Calculated properties

orthorhombic silicon monophosphide (Cmc2_1) by r2SCAN+rVV10 -> formation energy -0.17 eV per atom; vs expt.: formation enthalpy = -15 kcal/mol, or -0.325 eV/atom
SrZrSiO5 (C2/c) by r2SCAN -> formation energy -3.43 eV per atom
portlandite calcium dihydroxide by r2SCAN+rVV10 -> formation energy -2.05 eV per atom; vs expt.: formation enthalpy = -986.09 kJ/mol (portlandite, 298 K)
RuTeSe (P2_13) by r2SCAN -> formation energy -0.45 eV per atom
In2TeSe2 (I4_1md) by r2SCAN+rVV10 -> formation energy -0.58 eV per atom
HfHCl3 (Ima2) by r2SCAN+rVV10 -> formation energy -1.58 eV per atom
VMgF4 (Cmmm) by r2SCAN+U -> formation energy -3.42 eV per atom
ullmannite-type IrBiTe by r2SCAN -> formation energy -0.29 eV per atom
Sr3IrO6 (P21/c) by r2SCAN -> formation energy -2.29 eV per atom
ScAuS2 (R-3m) by r2SCAN -> formation energy -1.39 eV per atom
ThB2C (R-3m) by r2SCAN -> formation energy -0.59 eV per atom
PdLi2H2 (I4/mmm) by r2SCAN -> formation energy -0.46 eV per atom
HfCu2Te3 (C2/m) by r2SCAN -> formation energy -0.56 eV per atom
gillespite II (FeBaSi4O10) by r2SCAN+U -> formation energy -3.00 eV per atom
GeP2Se6 (R3) by r2SCAN+rVV10 -> formation energy -0.13 eV per atom
NaCl-type indium monoarsenide by r2SCAN -> formation energy -0.15 eV per atom; vs expt.: InAs (F-43m): formation enthalpy = -58.6 kJ/mol (298 K)
V3NbO10 (P-4m2) by r2SCAN+rVV10 -> formation energy -2.52 eV per atom
Cr4FeCuSe8 (F-43m) by r2SCAN -> formation energy -0.73 eV per atom
Bi2SmO4Br (P4/mmm) by r2SCAN -> formation energy -2.15 eV per atom
SnGa2MgAs4 (I-42m) by r2SCAN+rVV10 -> formation energy -0.40 eV per atom
6H-cadmium diiodide (P3m1) by r2SCAN+rVV10 -> formation energy -0.71 eV per atom; vs expt.: CdI2 (phase not stated): formation enthalpy = -0.705 eV/atom (298 K)
SnTiCa2Si2O10 (P-1) by r2SCAN -> formation energy -3.04 eV per atom
MnCs2F5 (P4/mmm) by r2SCAN+U -> formation energy -3.01 eV per atom
TaCeBa2O6 (C2/m) by r2SCAN+U -> formation energy -3.49 eV per atom
Ag3PSe4 (P-43n) by r2SCAN -> formation energy -0.13 eV per atom
monoclinic lithium zirconium oxide by r2SCAN -> formation energy -2.96 eV per atom; vs expt.: formation enthalpy = -1757.3 kJ/mol (298 K)
RbLuS2O8 (P2/c) by r2SCAN -> formation energy -2.25 eV per atom
MoMgF6 (R-3) by r2SCAN+U -> formation energy -3.17 eV per atom
PrBr3 (praseodymium tribromide) (P6_3/m) by r2SCAN+rVV10 -> formation energy -2.19 eV per atom; vs expt.: formation enthalpy = -2.44 eV/atom (298 K)
Ti2PbO6 (C2/m) by r2SCAN -> formation energy -2.52 eV per atom
Pt2RbSe3 (R-3m) by r2SCAN+rVV10 -> formation energy -0.73 eV per atom
TaLu3O7 (C222_1) by r2SCAN -> formation energy -3.66 eV per atom